First-principles data

Compound	System	Theory	Remark	Standard Gibbs energy change at 25 °C [kJ/mol]
aqueous conversion of [Ag(C10H12N2O8)(H2O)]³⁻ (roughly trigonal bipyramidal, singlet, ligand bound by 2 amine N and 2 carboxyl O) to [Ag(C10H12N2O8)]³⁻ (trigonal bipyramidal, singlet, ligand bound by 2 amine N and 3 carboxyl O)	balanced by liquid water; ligand, in any protonation state: ethylenediaminetetraacetate	PBE0-D3(BJ)/SMD//B3LYP-D4 with no outer waters	not checked against measurements	-0.9
the aqueous conversion of [Ga(C5H7NO4)(H2O)3]⁺ (octahedral, singlet, ligand bound by 1 amine N and 2 carboxyl O) to [Ga(C5H8NO4)(OH)(H2O)2]⁺ (octahedral, singlet, ligand bound by 1 amine N and 2 carboxyl O, protonated at carboxyl O)	balanced by liquid water; ligand, in any protonation state: L-glutamate	PBE0-D3(BJ)/SMD//B3LYP-D4 with no outer waters	not checked against measurements	5.9